Calculated properties

bare α-Al2O3(0001), ligand transfer O* + SO2Cl2 → O-SO2Cl* + Cl*, which hands Cl to a top Al atom (originally bonded to 3 O), 1.37 nm² cell
functional: RPBE//r2SCAN+rVV10
remark: not checked against measurements; includes a rearrangement of the surface
product energy with respect to the separated reactants: -1.87 eV

second transition state in the aqueous cleavage of the Si-O bond of Si(OH)3-OSi(CH3)3 (a cluster model of a silylated oxide or low-k film) by HF with H3O⁺, 3 further explicit waters, etchant at 1 mol/L, its parts already together, associative path; at this point: H transfer
functional: ωB97M-V/SMD//B3LYP-D4
Wiberg bond index of the Si–O bond to the leaving group: 0.50
IAO charge on the central Si atom: 1.94 e
IAO charge on the leaving O: -0.91 e

cleavage of hydrogen from surface-bound AlH2Cl, with AlHCl and H both staying adsorbed, on NiAl(100) terminated by aluminum
functional: RPBE//rev-vdW-DF2
remark: this method puts whole depositions too far uphill
reaction energy relative to isolated adsorbed species, without coadsorbate interactions: -0.21 eV

zinc-blende InP (space group F-43m), Si on In's site next to interstitial H, charge +1, spin 1/2, about C3v symmetry, nucleus: P with 1 H at 1.58 Å and 3 In at 2.55 Å, with the most spin
functional: HSE06 hybrid DFT
remark: this charge is never the stable one; the isotropic part lacks core polarization
smallest-magnitude principal value of the ³¹P hyperfine tensor: 214 MHz
median-magnitude eigenvalue of A(³¹P): 214 MHz
³¹P principal hyperfine coupling constant (largest in magnitude): 594 MHz

the reaction O2* → 2 O* on Rh(211) precovered with 1.7 (Cp) per nm², 1.78 nm² cell
functional: r2SCAN+rVV10//rev-vdW-DF2
remark: not checked against measurements; it may split as it lands; the search may have missed a lower arrangement of the layer; the slab's lower magnetic state isn't used
reaction energy relative to isolated adsorbed species, without coadsorbate interactions: -2.58 eV

TiN(001)/a-SiO2/TiN(001) (+1.7 O/nm²), O vacancy (1.9 Å into the amorphous SiO2 from the electrode's outer plane; nearest its centre are Si at 1.2 Å, Ti at 1.9 Å and O at 2.4 Å) in a stack
functional: PBEsol on r2SCAN geometries
remark: atoms' shifts narrowly missed their lab check; one small model of the interface
defect-induced initial-state Si 2p core-level shift for one atom 1.2 Å from the defect center: -0.52 eV
defect-induced initial-state Ti 2p core-level shift for one atom 1.9 Å from the defect center: -0.32 eV
defect-induced initial-state O 1s core-level shift for one atom 2.4 Å from the defect center: -0.40 eV
defect-induced initial-state O 1s core-level shift for one atom 2.5 Å from the defect center: -0.38 eV
defect-induced initial-state O 1s core-level shift for one atom 2.7 Å from the defect center: -0.39 eV
defect-induced N 1s XPS binding energy shift in the initial-state approximation, averaged over 2 atoms located 2.8 Å from the center of the defect: 0.08 eV

bare (110) surface of In0.5Ga0.5As, etch step *Ga + *AsH2 + HBr(g) → *Ga-Br + AsH3(g) (HBr turning AsH2 into AsH3, with its Br going to Ga; once the site has reacted with 2 HBr), lateral cell size: 1.46 nm²
functional: HSE06-D3(BJ)//r2SCAN+rVV10
remark: not checked against measurements; the alloy is an ordered stand-in
ΣE(isolated products) − ΣE(isolated reactants): 0.19 eV
relative energy of the adsorbed product state (separated reactants = 0): -0.04 eV

Si atom inserted into amorphous Ir45Ta55, atom relaxed after insertion at the largest voids, unweighted mean over sites
functional: RPBE on r2SCAN geometries
remark: not checked against measurements; a learned potential made the glass
E_sol (ref. bulk Si): -0.88 eV
transition-state solution energy for the easiest hop, relative to bulk silicon: 0.30 eV

interstitial H in amorphous Ga2O3, mean over samples
functional: HSE06 (relaxed in HSE06) + transition-state theory with r2SCAN prefactors
remark: a learned potential made the glass; the activation energy is too high, to judge by measurements
log₁₀ D_eff (cm² s⁻¹) at 100 °C, accounting for trapping in charge state -1, with the Fermi level at the conduction-band minimum: -20.6
log₁₀ D_eff (cm² s⁻¹) at 200 °C, accounting for trapping in charge state -1, with the Fermi level at the conduction-band minimum: -16.5
log₁₀ D_eff (cm² s⁻¹) at 300 °C, accounting for trapping in charge state -1, with the Fermi level at the conduction-band minimum: -13.8
log₁₀ D_eff (cm² s⁻¹) at 400 °C, accounting for trapping in charge state -1, with the Fermi level at the conduction-band minimum: -12.0

N diffusion along the Σ5 (210)[001] symmetric tilt grain boundary in fcc Ir
functional: DFT (PBEsol)
remark: the same calculation in r2SCAN missed its lab check
interstitial N Em ∥ [001]: 0.60 eV
interstitial N Em ∥ [1-20]: 1.11 eV

clean Ge(100) surface with the p(2×2) buckled-dimer reconstruction, one impact of a neutral 50 eV Ar atom, impact along the surface normal, target point offset 0.1 Å from the highest Ge, initial lateral distances 0.10 Å to top Ge and 1.87 Å to subsurface Ge (1.6 Å deep), substrate temperature 0 K, depths referenced to the highest host atom, positive inward
functional: r2SCAN molecular dynamics
remark: the slab is thin for this impact; one trajectory, not a mean
projectile depth d(t = 0.8 fs): -3.87 angstrom
projectile depth d(t = 5 fs): -3.22 angstrom
projectile depth d(t = 9.2 fs): -2.57 angstrom
projectile depth d(t = 13.5 fs): -1.92 angstrom
projectile depth d(t = 18.2 fs): -1.29 angstrom
projectile depth d(t = 20.3 fs): -1.13 angstrom

tetragonal WSi2 (space group No. 139), isolated [100] wire in vacuum, 2.04 nm in diameter,, modeled as a periodic W26Si52 cell of 78 atoms
functional: r2SCAN meta-GGA
remark: magnetic here, unlike the bulk, perhaps spuriously; functionals differ widely on its moments; its moments gain little, and may vanish with more k-points
density of states at the Fermi level: 0.374 states/(eV atom)

V_O near the a-Al2O3/bixbyite-In2O3(001) interface, 1.1 Å into the amorphous Al2O3 from interface 2, at a site bonded to 3 Al + 1 In, Fermi level at the VBM of bixbyite In2O3, against O2 molecules
functional: HISS
remark: one site in one model; a charge may be bound only by the small cell; not checked against measurements
formation energy of the defect with charge q = +1: 1.87 eV

4H-SiC, La_Si, 4H structure, k site of the Si sublattice, charge-neutral, 1 unpaired spin, 1E20 defects/cm3
functional: PBEsol (partly with r2SCAN force constants) + T-matrix and Boltzmann transport
remark: the same calculation in r2SCAN missed its lab check; leaves out scattering by the defect's spin or reorientation; from a small supercell, whose images affect the defect strongly; the force constants are rough; sensitive to a small gap between the defect's levels
defect contribution to the mean phonon scattering rate at 2 THz: 230 ns⁻¹
defect contribution to the mean phonon scattering rate at 3 THz: 430 ns⁻¹
defect contribution to the mean phonon scattering rate at 4 THz: 63 ns⁻¹
defect contribution to the mean phonon scattering rate at 6 THz: 57 ns⁻¹
defect contribution to the mean phonon scattering rate at 8 THz: 98 ns⁻¹
defect contribution to the mean phonon scattering rate at 12 THz: 98 ns⁻¹

Ir atom inserted into amorphous GeS2, q = -1, EF = Eg/2 above the VBM, average of the lowest-energy sites of all cells
functional: DD-PBE0 on r2SCAN geometries
remark: not checked against measurements; a learned potential made the glass; the guest binds to a flaw of the glass in some cells
solution energy relative to a free Ir atom: -6.85 eV

amorphous In-Zn mixed oxide with a molar In-to-Zn ratio of 5:1, O atom (bonded to 4 In; 3.60 Å from the defect) at an O vacancy (charge 0; the missing O was bonded to 3 In; nearest metals In at 1.5 Å, In at 1.9 Å, In at 2.7 Å, In at 2.8 Å and Zn at 2.9 Å)
functional: LAK on r2SCAN geometries
remark: such values missed their lab check; a learned potential made the glass
¹⁷O NMR quadrupolar coupling parameter C_Q: 1.85 MHz

F dopant at the O site of amorphous Ga-Zn-O with cation ratio Ga:Zn = 1:2, O site, original bond lengths 1.85 Å (Ga) and 1.97, 2.02, 2.12 Å (Zn)
functional: HSE06 (relaxed in HSE06)
remark: a learned potential made the glass; not checked against measurements; one site in one model
Fermi level, counted upwards from the conduction band minimum, at which the ion takes two electrons and parts into a neutral O vacancy and a distant ion (charge +1): 0.22 eV

cluster of 5 cobalt atoms on a silanized, (101)-oriented α-cristobalite SiO2 substrate with 2.4 trimethylsilyloxy and 2.4 OH groups per square nanometre, lowest-energy structure lying parallel to the surface
functional: r2SCAN+rVV10
remark: may include a change of the surface itself; an atom lies within the surface; the flat form may be barely stable, or a saddle; the flat form isn't level
r_min(Co-Co) within the cluster: 2.23 angstrom
d_min to surface H: 1.82 angstrom
cluster charge by Bader (QTAIM) partitioning: 0.44 e
Hirshfeld-partitioned net spin moment on the supported cluster: 9.1 μ_B
adhesion energy of the cluster to the support, without cluster relaxation energy (positive = attractive): 1.30 eV

HF-mediated Zr–O bond scission in the ZrO2 model cluster Zr(OH)3-OZr(OH)3 in water, no added explicit water, 1 mol L⁻¹ etchant, pathway initiated by coordination of the incoming group at the metal
functional: r2SCAN-D4/SMD//B3LYP-D4
remark: this method missed its lab check; includes the metal's uptake of water; the metal may hold too few waters; forms with a further bridge, which can be much lower, were left out
free energy of the pre-reaction complex with respect to the isolated reactants at 25 °C: -21.9 kJ mol⁻¹
Gibbs energy of activation for TS1 measured from the separated reactants (Zr-F formation and H transfer, 25 °C): -17.7 kJ mol⁻¹
free-energy difference at 25 °C (first intermediate, with the bond intact and a non-water entering group attached to the metal, minus separated reactants): -78.7 kJ mol⁻¹
relative Gibbs energy of TS2 (hydrogen transfer, 25 °C, separated reactants as zero): -23.6 kJ mol⁻¹
ΔG of the second intermediate vs. separated reactants (bond intact, new ligand other than H2O on the metal, 25 °C): -57.1 kJ mol⁻¹
free energy of the third transition state (Zr-O bond breaking) with respect to the isolated reactants at 25 °C: -25.2 kJ mol⁻¹

amorphous In-Ga-Zn oxide (In:Ga:Zn = 4:2:3), O atom (bonded to 1 In and 2 Ga; 3.19 Å from the defect) at an O vacancy (charge 0; the missing O was bonded to 2 In and 1 Zn; nearest metals In at 1.8 Å, Zn at 2.0 Å, In at 2.1 Å, In at 3.5 Å and Ga at 3.5 Å)
functional: r2SCAN meta-GGA
remark: such values missed their lab check; a learned potential made the glass
¹⁷O NMR quadrupolar coupling parameter C_Q: 5.20 MHz
quadrupole asymmetry parameter η: 0.15

ZnO(0001) (wurtzite, hydroxylated, 5.6 bridging OH/nm²), surface Zn atom (bonded to 3 O, and to S of the adsorbate; 1.4 Å below the adsorbate-free surface's top heavy atom) beside intact adsorbed H2S, adsorbed at an areal density of 0.92/nm²
functional: r2SCAN on r2SCAN+rVV10 geometries
remark: the slab has an unscreened polarization field; at best metastable, as a reacted form is lower; a bond of the surface opens
ground-state QTAIM charge of Zn: 1.21 e
Bader charge on core-ionised Zn, counting the hole's positive charge: 1.78 e

Si dangling bond back-bonded to two Si and one O near the HfSiO4/Si(001) interface, 0.7 Å into the Si from interface 1, the upper (001) face of Si against HfSiO4, total charge 0, reaction: Si-H + H′2 → Si-H′ + HH′
functional: r2SCAN meta-GGA
remark: one path at one site in one model; the products have a lower arrangement; the same calculation in HSE06 missed its lab check
barrier height for the reverse reaction: 1.96 eV
ΔE = E_final − E_initial: 0.16 eV

a-In–Ga–Zn–O with cation ratio In:Ga:Zn = 1:3:6, Zn atom (bonded to 3 O and 1 H; to 4 O without the defect; 1.69 Å from the defect) at an O vacancy holding one H (charge +1; as H on metal; the missing O was bonded to 1 Ga and 3 Zn; nearest metals Zn at 1.8 Å, Zn at 1.8 Å, Zn at 2.7 Å, Zn at 2.9 Å and Ga at 2.9 Å)
functional: LAK on r2SCAN geometries
remark: such values missed their lab check; a learned potential made the glass; includes a lasting rearrangement of the glass
QCC C_Q for Zn-67: -20.6 MHz

rhombohedral perovskite LaAlO3, Y_La, chemical potentials referenced to the elemental phases
functional: r2SCAN with HSE06 band edges
remark: not checked against measurements
defect formation energy at mid-gap: 0.30 eV
thermodynamically stable charge state at EF = E_VBM + Eg/2: 0.00 e

the reaction MoBr4* + SiH3* → MoBr3* + SiH3Br* on Si-terminated hexagonal MoSi2(10-11)
functional: rev-vdW-DF2
remark: this method missed its lab check; the surface itself rearranges; the path's real top is probably higher; only an estimate, as no saddle converged; further bonds break past the saddle
ETS − EIS, with the reactants adsorbed separately as the initial state: 0.78 eV

Ni30Al45N25 with an amorphous structure, amorphized by a melt-quench cycle
functional: r2SCAN on PBEsol geometries
remark: its elements have begun to separate, so it may depend on the cell's size; not fully relaxed; a learned potential made the glass
approximate nickel share of the summed partial densities of states at the Fermi energy: 86 %
approximate aluminum share of the summed partial densities of states at the Fermi energy: 7 %
approximate nitrogen share of the summed partial densities of states at the Fermi energy: 7 %

intermediate in the aqueous cleavage of the Si-C bond of Si(OH)F2-CH3 (a cluster model of a low-k organosilicate) by OH⁻ with N(CH3)4⁺, 3 further explicit waters, etchant at 1 mol/L, its parts already together, associative path; at this point: adduct
functional: B3LYP-D4/C-PCM
r(Si–C_leaving): 1.872 angstrom

bixbyite Y2O3, Si_Y-N_O complex, charge -1, spin 1/2, on the Y site with 6 O at a mean 2.28 Å, about C1 symmetry, nucleus: O with 1 Si at 1.69 Å and 3 Y at 2.50 to 2.78 Å, 2.62 Å from the atom with the most spin
functional: DD-PBE0 on HSE06 geometries
remark: this charge is never the stable one
isotropic ¹⁷O hyperfine constant A_iso: -34.0 MHz
electron–nuclear dipolar coupling constant T for ¹⁷O (A∥ = A_iso + 2T): -2.08 MHz
¹⁷O nuclear quadrupole coupling e²Qq/h: -4.20 MHz
site spin magnetisation (Voronoi-cell integration): 0.051 electrons

C2/m β-Ga2O3 as a free-standing (100) film of 6 cation layers, Miller-indexed on a 12.2 × 3.0 × 5.8 Å cell, 2×1 surface supercell, no adsorbates, 1 Al replacing Ga per 35 Å² cell in the outermost cation layer
functional: r2SCAN on r2SCAN+rVV10 geometries
remark: the same calculation in r2SCAN+rVV10 missed its lab check
energy change on moving Al from the slab center to the given site (negative if downhill): 0.179 eV per Al

hydroxylated cubic bixbyite In2O3(111) (3.4 bridging OH/nm²), O atom (in C2H5O; bonded to C, and to 2 In of the surface) of the adsorbed product of the step OH* + EtOH → OEt* + H2O, adsorbed at an areal density of 0.56/nm²
functional: PBEsol ΔSCF on r2SCAN+rVV10 geometries
remark: the product may have lower forms
EB(O 1s) (adsorbate-free surface E_vac = 0, calibrated to one experimental line): 535.09 eV
O 1s core-level shift with respect to the substrate line: 1.03 eV

Ru(acac)2(CO)2 adsorbed on Ru(10-15) precovered with 5.9 Si per nm², 1.69 nm² cell, acac: acetylacetonate
functional: rev-vdW-DF2
largest C-O bond length inside the adsorbate: 1.35 angstrom
largest Ru-C bond length inside the adsorbate: 2.21 angstrom

amorphous Ga-Zn mixed oxide with a molar Ga-to-Zn ratio of 1:1, Ga atom (bonded to 4 O; 3.72 Å from the defect) at interstitial H (charge -1; as H on metal; nearest metals Zn at 1.7 Å, Ga at 1.8 Å, Zn at 3.1 Å, Zn at 3.2 Å and Ga at 3.2 Å)
functional: r2SCAN meta-GGA
remark: such values missed their lab check; a learned potential made the glass; usually not the lowest form at this charge
nuclear quadrupole coupling constant C_Q of ⁷¹Ga: 27.1 MHz
quadrupole asymmetry parameter η: 0.22